{"compound": "amorphous InGaZnO4", "system": "Ga atom (bonded to 4 O; 3.86 Å from the defect) at interstitial H (charge -1; as H on metal; nearest metals Zn at 1.6 Å, Zn at 1.7 Å, Zn at 3.0 Å, Ga at 3.1 Å and Zn at 3.2 Å)", "method": "HSE06 on r2SCAN geometries", "remark": "such values missed their lab check; a learned potential made the glass; usually not the lowest form at this charge", "quadrupole coupling C_Q of ⁷¹Ga [MHz]": -7.5}
{"compound": "amorphous In-Ga-Zn oxide (In:Ga:Zn = 4:2:3)", "system": "Ga atom (bonded to 5 O at 1.84 to 2.08 Å), defect-free, quenched sample 1", "method": "HSE06 on r2SCAN geometries", "remark": "such values missed their lab check; a learned potential made the glass; the sign means little, as η is near 1", "quadrupole coupling C_Q of ⁷¹Ga [MHz]": -19.6}